Calculated properties

We ran a learned potential (on structures that it relaxed and DFT didn't) on CuS2 in Pnnm (ion: Cu, by: vacancy, directions: 1) and found that its diffusion barrier of copper vacancies along the easiest route, computed with a machine-learning force field (MLFF) is 1.06 eV.